Computed values

Q: What does DFT-r2SCAN give for Cr solute in W₂C (ditungsten carbide) in #162 (element-rich limits at μ_i = μ_i(pure element) or where a vacancy formation energy reaches zero, other compounds neglected) (remark: this method missed its lab check)?
A: The activation energy for W-vacancy-mediated diffusion at equilibrium under W-rich conditions, referenced to the most stable site is 4.03 eV and the activation energy for W-vacancy-mediated diffusion at equilibrium under C-rich conditions, referenced to the most stable site is 3.99 eV.

Q: What does optB86b-vdW on r²SCAN geometries give for dissolved La in WC in P-6m2 (rich limits set by the pure elements or spontaneous vacancies, ignoring other compounds) (remark: the same calculation in r2SCAN missed its lab check; may not be converged with the cell's size; this route is in doubt)?
A: The activation energy for W-vacancy-mediated diffusion at equilibrium under W-rich conditions, referenced to the most stable site is 9.15 eV and the activation energy for W-vacancy-mediated diffusion at equilibrium under C-rich conditions, referenced to the most stable site is 8.66 eV.